1. NaBeSb [P4/nmm], at the lattice parameters of NaBeAs: GGA-PBEsol (remark: doubtful: two programs disagree under PBEsol) conduction-band effective mass 0.45 m0
2. antimony trioxide [P2<sub>1</sub>/m]: rev-vdW-DF2 conduction-band effective mass 1.22 m0
3. CH<sub>7</sub>N<sub>7</sub>O<sub>4</sub> [Pc]: r2SCAN+D3(BJ) (remark: doubtful) conduction-band effective mass 6.60 m0
4. Rb2SeI6 [Fm-3m]: TASK conduction-band effective mass 0.35 m0
5. KNbN<sub>2</sub> [Fd-3m]: mBEEF conduction-band effective mass 0.36 m0
6. sulfur [P2<sub>1</sub>/c], biaxially strained by +2% in the (010) plane: rev-vdW-DF2 (remark: doubtful) conduction-band effective mass 1.71 m0
7. C<sub>5</sub>H<sub>4</sub>N<sub>2</sub>O<sub>3</sub>S<sub>2</sub> [P-1], -3.6% biaxial strain in (001), no Poisson relaxation: HSE06+D3(BJ) conduction-band effective mass 2.07 m0
8. C<sub>4</sub>H<sub>5</sub>N<sub>3</sub>O<sub>5</sub> [P-1], P = 3 GPa: r²SCAN (remark: doubtful) conduction-band effective mass 4.17 m0
9. BaNa2GeSSe3 [Cmm2]: GGA-PBEsol conduction-band effective mass 0.45 m0
10. sodium hydrogen selenide [P2<sub>1</sub>/m], under +2.25% shear between [001] and [010]: GLLB-SC conduction-band effective mass 0.35 m0
11. C<sub>14</sub>H<sub>14</sub>N<sub>4</sub>O<sub>4</sub> [P-1], +3% biaxial strain in (001), no Poisson relaxation: r2SCAN+D3(BJ) (remark: doubtful) conduction-band effective mass 3.67 m0
12. Al<sub>2</sub>Ti<sub>2</sub>O<sub>7</sub> [C2/c]: revTPSS conduction-band effective mass 2.50 m0